DFT results

compound; symmetry; system; theory; remark; lowest zone-centre optic mode frequency (negative when imaginary) [cm-1]
HfTeH₂; R3m; -; DFT (PBEsol); -; 139.1
MgAg₄Sn; F4̄3m; -; MACE-MPA-0 (machine-learned potential); -; -38.88
ZrFe₄Au; F4̄3m; (001) biaxial strain, ε = -1%; DFT (PBEsol); -; 123.7
monoclinic NiWO₄; -; (001) biaxial strain, ε = -1%; hybrid DFT (HSE06); not the ground state; 96.92